Calculated properties

formula	space group	case	method	me* [mₑ]
orthorhombic ordered Ga0.5Al0.5Sb	Pmc21, No. 26	-	DFT-LDA	0.13
MoSSe	Cm	+1% biaxial strain in the (100) plane	vdW-DF2	0.78
orthorhombic AsNbO4	Pna21, No. 33	-	DFT (PBE)	2.89
orthorhombic SnCSi2O8	Imm2, No. 44	-	DFT (PBEsol)	0.34